DFT results

| Formula | Case | Method | Remark | Result |
|---|---|---|---|---|
| MeOH adsorbed on bare rutile TiO2(110) | intact molecule, surface coverage 0.87 nm^-2 | r2SCAN+rVV10 | - | surface distortion energy 0.30 eV; adsorbate distortion energy 0.04 eV; interaction energy between the deformed adsorbate and the deformed surface -1.72 eV; ΔEc,nl on adsorption (nonlocal dispersion term) -0.24 eV; change in zero-point energy upon adsorption 0.08 eV; highest harmonic vibrational frequency of the adsorbate 3306 1/cm |
| clean monoclinic ZrO₂(1̄11) surface | surface O atom (bonded to H and 2 Zr; 0.1 Å above the adsorbate-free surface's top heavy atom) beside reacted acetic acid (split into C2H3O2 (on Zr) and H (on O)), adsorbed at an areal density of 0.75/nm² | r2SCAN+rVV10 | other products may be lower | O–H bond length 0.96 Å; minimum O–Zr bond length 2.15 Å; O-Zr bond length (max) 2.19 Å |
| hydroxylated α-Al2O3(0001), with 15.3 bridging OH per nm² | Si atom (in C4H12NSi; bonded to 2 H and N, and to O of the surface) of the adsorbed product of the step O-H* + SiH2(NHtBu)2 → O-SiH2(NHtBu)* + tBuNH2, coverage 0.73 per nm² | r2SCAN on r2SCAN+rVV10 geometries | the product may have lower forms | Si Bader charge (ground state) 2.92 e; q_Bader(Si) with the core hole (hole charge included) 2.57 e; core-hole-induced increase in the adsorbate's Bader electron count (overestimates CT) 0.28 |
| gas-phase ion-pair formation e⁻ + SiMeI → SiI⁺ + CH3⁻ + e⁻ | - | B2GP-PLYP-D3(BJ)//ωB97X-D3(BJ) | not checked against measurements | minimum energy thermochemically required for the reaction at 0 K 10.14 eV |
| a-Si₃N₄ slab terminated by NH₂ (4.3 nm⁻²) and NH (4.3 nm⁻²) | reaction [CHO2]* + Hf(NMe2)4 → NMe2* + [CHO2]Hf(NMe2)3 (Hf(NMe2)4 = tetrakis(dimethylamido)hafnium) at a full inhibitor layer of HCOOH (bound by HCOOH + NH2* → CHO2* + NH3; 4.3 per nm²), 1.16 nm² supercell, gas pressure 10 Pa | transition-state theory on HSE06-D3(BJ)//r2SCAN+rVV10 | not checked against measurements; an unconfirmed saddle; its edge-sharing tetrahedra may be unusually reactive; one patch of a glass that a learned potential made; other bonds change too; the slab has a lower form; with estimated vibrations | log10 of net reaction events per site per second at 150 °C, disregarding competing reactions -4.9; log10 of net reaction events per site per second at 250 °C, disregarding competing reactions -4.9; log10 of net reaction events per site per second at 350 °C, disregarding competing reactions -5.0 |
| zero-bias MIM junction of FE Hf₀.₅Zr₀.₅O₂(001) (Pca2_1) with Mo(110) on both sides | 8 cation planes thick, ordered alloy, bcc Mo strained to fit the film, abrupt single-domain model, polarization counted from cubic fluorite, with Nb in place of all the outermost cations and 1/2 O added for each outermost cation at its top interface, polarized toward the top interface, at the interface that the polarization points toward | r2SCAN+rVV10 | not checked against measurements | height of the first electrode layer above the film's outermost cations 2.50 Å; corrugation of the electrode plane nearest the film 0.47 Å; net charge of the nearer electrode half by Bader partitioning, normalised to interface area 3.45 e/nm²; mean Bader charge on the outermost oxygen atoms of the film -1.19 e; maximum protrusion of film oxygen beyond the film's outermost cations 1.19 Å |
| gas-phase reaction Ni(dmap)2 → NiH(dmap) + CH3N(CH3)CH2C(CH3)O | dmap: 1-dimethylamino-2-propoxide | r2SCAN-D4//ωB97M-V | the same calculation in ωB97M-V missed its lab check on main-group barriers; the saddle lies below the separated products; a ground state's spin is unsure; the products need a change of spin | single-step activation enthalpy at 298 K 148.2 kJ mol⁻¹ |
| Si–H oxidation in Si(SiH₃)₃–H (Si model cluster) by HO₂⁻(aq) | 3 extra explicit H2O, [etchant] = 1 M, multistep oxidation pathway | PBE0-D3(BJ)/SMD//B3LYP-D4 | this method missed its lab check | reactant-complex free energy at 25 °C, referenced to the free reactants 26.1 kJ mol⁻¹; ΔG_TS1 relative to the sum of the isolated reactants (Si–O bond making, T = 25 °C) 40.9 kJ mol⁻¹; G(adduct intermediate) − G(separated reactants) at 25 °C 31.0 kJ mol⁻¹; G(TS2) − G(separated reactants) for H–O bond making, Si–H and O–O bond breaking and H transfer at 25 °C 76.1 kJ mol⁻¹; G(product complex) − G(separated reactants) at 25 °C -403.7 kJ mol⁻¹ |